Computed values

compound & symmetry & experiment & functional & remark & formation enthalpy [eV/atom] \\
\hline
FeCo$_{3}$ & Pmmm, no. 47 & - & DFT (PBEsol) & - & 0.03 \\
Al4Se3S & P3m1 & - & PET-OMAD-S+D3(BJ) (machine-learned potential) & - & -0.66 \\
HfTi$_{3}$Si$_{8}$ & C222, no. 21 & - & WC & doubtful: it includes the strain energy of another functional's geometry & -0.63 \\
Y$_{2}$ZrO$_{5}$ & Pnma, no. 62 & - & DFT (PBEsol) & - & -3.60 \\
β-cristobalite silicon(IV) oxide & Fd-3m, no. 227 & formation enthalpy -216.1 kcal/mol, or -3.124 eV/atom (β-cristobalite, 298 K) & MACE-MPA-0+D3(BJ) (machine-learned potential) & - & -2.96 \\
Fe$_{3}$TlTe$_{3}$ & P6$_{3}$/m, no. 176 & - & DFT (PBEsol) & - & -0.14 \\
disodium peroxide (NaO) & Pm-3m, no. 221 & Na2O2 (hexagonal, P-62m): formation enthalpy -513.2 kJ/mol (298 K) & AM05 & - & -0.65 \\
ScBiAl$_{2}$O$_{6}$ & R3, no. 146 & - & DFT (PBEsol) & - & -2.71 \\
AlBCSe & P3m1, no. 156 & - & rVV10 & - & 0.28 \\
CdTe$_{5}$ & Pmna, no. 53 & - & PET-OMAD-S (machine-learned potential) & - & 0.07 \\
Hf$_{2}$CoNi$_{2}$Si$_{4}$ & Imm2, no. 44 & - & revPBE & doubtful: it includes the strain energy of another functional's geometry & -0.28 \\
PdCoOSe & R3m & - & vdW-DF-C09 & - & -0.37 \\